Simulation summary

r2SCAN+rVV10 run on Ge38S38Te24 glass (remark: a learned potential made the glass) finished: density ρ = 4.083 g/cm^3, elastic modulus = 24.1 GPa, ⟨CN⟩ = 2.74, mean bond length = 2.414 Å, ΔEf = -0.135 eV atom⁻¹
r2SCAN with HSE06's shift run on amorphous Al48Si36Hf16 oxide (remark: a learned potential made the glass) finished: calculated Tauc band gap = 6.29 eV, n(633 nm) = 1.674
r2SCAN+rVV10 run on Si0.75Y0.25O1.68N0.13 glass (remark: a learned potential made the glass) finished: density ρ = 3.200 g/cm^3, elastic modulus = 89.3 GPa, ⟨CN_cation⟩ = 4.59, mean bond length = 1.880 Å, ΔEf = -3.02 eV atom⁻¹
r2SCAN with HSE06's shift run on glassy HfZrON (30.1 at.% Hf, 7.5 at.% Zr, 36.8 at.% O and 25.6 at.% N) (remark: a learned potential made the glass) finished: calculated Tauc band gap = 3.34 eV, n(633 nm) = 2.440